First-principles data

Pt5NiAu4 (space group P4/mmm) by PBEsol+DMFT → largest lasting moment of a d shell in the paramagnet 0.436 μB, largest instantaneous moment of a d shell 1.058 μB, mass enhancement of the quasiparticles 1.282
PtI2Br (space group C2/c) by HSE06 hybrid DFT → volume 36.0 Å³ per atom
CaPb4Te2Se3 (space group No. 8) by HSE06 hybrid DFT → calculated band gap 1.46 eV
La2LuScGa4 (space group No. 123) by DFT-LDA → calculated band gap 0.00 eV
Ag2Se3 (space group No. 71) by TM → density of states within about 0.2 eV of the Fermi level 0.354 states/eV per atom
HfIr6Sn (space group No. 65), ordered, space group P4/mmm by r2SCAN meta-GGA → density of states within about 0.4 eV of the Fermi level 0.726 states/eV per atom
ordered Sc0.5Al0.5N (space group No. 8) by DFT (PBEsol) → electron effective mass 0.22 electron masses
KTlI2 (space group No. 166) by WC → calculated band gap 2.93 eV